DFT results

r2SCAN run on Cd₂Na₄O₁₀Si₃ (C2/c) finished: energy above hull (E_hull) = 0.0 meV/atom, atomization energy per atom = 4.95 eV per atom, mass density = 3.71 g/cm3 [experiment: density = 3.71 g/cm³ (X-ray diffraction)]
r2SCAN run on Ni₂Rh₂W (C2/m) finished: absorption cross section per particle volume (C_abs/V) for a small sphere immersed in water, 400 to 700 nm = 8.0 μm²/μm³, absorption cross section per particle volume (C_abs/V) for a small sphere immersed in water, 700 to 1350 nm = 3.3 μm²/μm³
r2SCAN run on Ba₃Mg₈Zn₃ (Immm) finished: elastic stiffness C11 = 58.4 GPa, elastic stiffness C12 = 17.4 GPa, elastic stiffness C13 = 18.2 GPa, elastic stiffness C22 = 30.8 GPa, elastic stiffness C23 = 16.0 GPa, elastic stiffness C33 = 54.6 GPa
r2SCAN run on MnS₂Zn (P3m1) finished: Mn quadrupolar coupling constant CQ (absolute value) = 4.17 MHz, Mn NQR frequency ν_NQR (highest line) = 1.17 MHz
r2SCAN run on AuPdW (P4/nmm) finished: W 5d projected DOS at the Fermi level (states/eV per W atom) = 0.62, Pd 4d projected DOS at the Fermi level (states/eV per Pd atom) = 0.20, Au 5d projected DOS at the Fermi level (states/eV per Au atom) = 0.10
r2SCAN run on Sc6RhAu5 (Cmmm) finished: Sc 3d projected DOS at the Fermi level (states/eV per Sc atom) = 0.69, Rh 4d projected DOS at the Fermi level (states/eV per Rh atom) = 0.33, Au 5d projected DOS at the Fermi level (states/eV per Au atom) = 0.095
r²SCAN+rVV10 shifted to the HSE06 gap run on Cs₂STeZn (P2₁/m) finished: calculated absorption onset relative to the band gap = 0.05 eV, photon energy at which the direct absorption coefficient reaches 10 μm⁻¹ = 3.10 eV, direct absorption coefficient at 589 nm = 0.00 per μm, photovoltaic efficiency limit of a 0.5 μm film from direct optical transitions = 9.4 %
r2SCAN run on Sc₈Te (I4/mmm) finished: volume magnetization μ0M = 0.013 T, spin polarization at the Fermi level = -11 %
r²SCAN+rVV10 run on GeNa₂Se₄U (P2/m) finished: dNN(U–Se) = 2.79 Å, dNN(Ge–Se) = 2.82 Å, dNN(Na–Se) = 2.99 Å
r2SCAN run on Sc2CoGaC (P4/mmm) (remark: metallic, and in good metals electrons carry most of the heat) finished: bulk/shear modulus ratio = 1.55, longitudinal wave velocity = 6.65 km/s, vt = 3.92 km/s, average sound velocity = 4.34 km/s, Debye temperature = 522 K, minimum phonon thermal conductivity = 1.3 W/(m·K)
r2SCAN run on FeMn₃W₂ (R3̄m) finished: atomic volume = 12.8 Å^3/atom
r2SCAN run on BaIr₂Si₂ (Fddd) finished: Drude plasma energy ħΩ_p = 2.80 eV, rms electron group velocity at EF = 3.35 ×10⁵ m/s, ρ·λ = 25.5 ×10⁻¹⁶ Ω m², smallest intraband plasma frequency = 2.70 eV, largest intraband plasma frequency = 2.90 eV, resistivity × MFP along the best axis = 20.0 ×10⁻¹⁶ Ω m²
r2SCAN run on GePt₂SbSr (P2₁/m) finished: Ge quadrupolar coupling constant CQ (absolute value) = 28.6 MHz, Ge NQR frequency ν_NQR (highest line) = 4.73 MHz, zz component of the Sb electric-field-gradient tensor in its principal axis system = 6.32 ×10²¹ V/m², asymmetry parameter η of the Sb EFG tensor = 0.30, Sb quadrupolar coupling constant CQ (absolute value) = 83.0 MHz, Sb NQR frequency ν_NQR (highest line) = 24.5 MHz
r²SCAN+U run on CoCr₂GaO₆ (R3) finished: B0 = 227 GPa
r2SCAN run on GaAlP2 (I-42d) finished: pressure derivative of the band gap = -21.0 meV/GPa, calculated dE_g/d ln V = 1.87 eV, calculated hydrostatic deformation potential of the lowest direct gap (dE/d ln V) = 1.87 eV, bulk modulus B = 89.3 GPa
r2SCAN run on L21 Cu₂DyIn finished: lightness in the CIE L*a*b* color space = 76, CIE a* = -7, b* coordinate in CIELAB colour space = 7, chroma C* = 9
r2SCAN run on gadolinium vanadate (I4₁/a) finished: V quadrupolar coupling constant CQ (absolute value) = 5.82 MHz, V NQR frequency ν_NQR (highest line) = 1.25 MHz, zz component of the O electric-field-gradient tensor in its principal axis system = 2.99 ×10²¹ V/m², asymmetry parameter η of the O EFG tensor = 0.60, O quadrupolar coupling constant CQ (absolute value) = 1.85 MHz, O NQR frequency ν_NQR (highest line) = 0.523 MHz
r²SCAN+U run on AsNiO₆Pt₂ (C2/c) finished: bulk/shear modulus ratio = 2.07, longitudinal wave velocity = 5.49 km/s, vt = 2.98 km/s, average sound velocity = 3.32 km/s, Debye temperature = 439 K, minimum phonon thermal conductivity = 1.3 W/(m·K)
r2SCAN run on CaMg₃N₄Si (I4₁/a) finished: elastic stiffness C16 = -0.6 GPa
r2SCAN run on Cu₂NpS₅Sr₂ (C2/m) finished: mean Bader atomic volume of strontium = 18.7 Å^3, mean Bader atomic volume of copper = 13.2 Å^3, mean Bader atomic volume of neptunium = 18.7 Å^3, mean Bader atomic volume of sulfur = 26.9 Å^3
r2SCAN run on BaClCuO₂ (Cmcm) finished: electron band mass = 1.90 m0
r²SCAN+rVV10 run on ClCsI₂Pb (P4/mmm) finished: zz component of the I electric-field-gradient tensor in its principal axis system = 29.2 ×10²¹ V/m², asymmetry parameter η of the I EFG tensor = 0.12, I quadrupolar coupling constant CQ (absolute value) = 485 MHz, I NQR frequency ν_NQR (highest line) = 145 MHz, zz component of the Cl electric-field-gradient tensor in its principal axis system = 9.58 ×10²¹ V/m², asymmetry parameter η of the Cl EFG tensor = 0.00
r²SCAN+U run on O₄TiV (C2/m) finished: mean Bader atomic volume of titanium = 6.9 Å^3, mean Bader atomic volume of vanadium = 7.2 Å^3, mean Bader atomic volume of oxygen = 13.8 Å^3
r2SCAN run on cadmium phosphite (R3̄) finished: dNN(H–P) = 1.40 Å, dNN(P–O) = 1.53 Å, dNN(Cd–O) = 2.25 Å